* InLiP2Se6 (space group P-31c): r²SCAN+rVV10 ρ 4.55 g/cm^3, crystal binding energy relative to isolated atoms 3.29 eV atom⁻¹